First-principles data

| Formula | Space group | System | Functional | Remark | Result |
|---|---|---|---|---|---|
| the aqueous equilibrium [In(H2PO4)(H2O)5]²⁺ ⇌ [In(HPO4)(H2O)5]⁺ + H⁺ | - | ligand, in any protonation state: phosphate | PBE0-D3(BJ)/SMD//B3LYP-D4 with 12 explicit outer waters | the same calculation in ωB97M-V/SMD missed its lab check; the method's mean absolute error on like measurements is 2.2 log units | pKa at 25 °C -0.9 |
| zinc blende InAs | F-43m, cubic | S atom occupying an As lattice site (S_As), +1 charge state, excluding phonon scattering by free carriers | r²SCAN + T-matrix and Boltzmann transport | this method missed its lab check on dopants that give free carriers; the defect's scattering is probably a little low; the host's gap nearly or wholly closes in this functional | threshold defect concentration (lowering the lattice thermal conductivity at 300 K by 10%) 5.4e+19 cm⁻³ |
| reaction Me-amd* → CH3NC(CH3)NCH2* + H* on Ru(10-11) | - | Me-amd: N,N'-dimethylacetamidinate | optB88-vdW//rev-vdW-DF2 | not checked against measurements | reaction energy (each species adsorbed separately) -0.25 eV |
| gaseous Cu(nacnac)(N2) | - | nacnac: N,N'-dimethyl-2,4-pentanediiminato | PBE0-D3(BJ) | - | shortest Cu-N distance (centre to ligand) 1.807 Å; longest Cu-N distance (centre to ligand) 1.909 Å; intrinsic atomic orbital charge on the central Cu 0.80 e; Bader charge on the central Cu 0.73 e |
| clean molybdenum (110) surface | - | ordered monolayer of the alkyne C20H38 (R-C≡CH → RCC* + ½ H2, R = octadecyl) | r²SCAN+rVV10 on rev-vdW-DF2 geometries | this kind of calculation missed its lab check | packing density with the lowest energy per molecule (out of 3.58, 4.09 and 4.77) 3.58 molecules/nm² |
| hydrogenated amorphous carbon (a-C:H) with 36% H (modelled as C96H54) | - | one N2 molecule, at one cell's lowest site, centred 2.86 Å from the nearest atom of the undisturbed glass, closest contact N to H 2.62 Å, at rest | r²SCAN+rVV10 | the glass is a bond-switching model; for the intact gas, which may also react with the glass | harmonic wavenumber of the guest with the glass held still (highest mode) 2480 cm-1; harmonic wavenumber of the guest with the glass held still (2nd highest mode) 90 cm-1; harmonic wavenumber of the guest with the glass held still (3rd highest mode) 80 cm-1; harmonic wavenumber of the guest with the glass held still (4th highest mode) 70 cm-1; harmonic wavenumber of the guest with the glass held still (5th highest mode) 50 cm-1; harmonic wavenumber of the guest with the glass held still (6th highest mode) 30 cm-1 |
| rhenium boride (Re3B) | Cmcm, orthorhombic | r2SCAN-relaxed structure, a < c < b | PBEsol + Boltzmann transport with a constant relaxation time | the same calculation in r2SCAN missed its lab check on Hall coefficients for a constant mean free path; so anisotropic that a polycrystal's value can lie far from the mean | ordinary weak-field Hall coefficient at 295 K (negative if electron-like) (field along a) -1.41 ×10⁻¹⁰ m³/C; ordinary weak-field Hall coefficient at 295 K (negative if electron-like) (field along b) -0.759 ×10⁻¹⁰ m³/C; ordinary weak-field Hall coefficient at 295 K (negative if electron-like) (field along c) -0.811 ×10⁻¹⁰ m³/C; ordinary weak-field Hall coefficient at 295 K (negative if electron-like) (averaged over directions) -0.992 ×10⁻¹⁰ m³/C |
| a 4-layer stack of WSe2 in AbA BcB AbA BaB stacking | - | sites lettered from the bottom, anions in capitals | DFT (LDA) | not checked against measurements; the LDA lacks long-range dispersion | interlayer binding energy (per interface) 12.79 meV/Å² |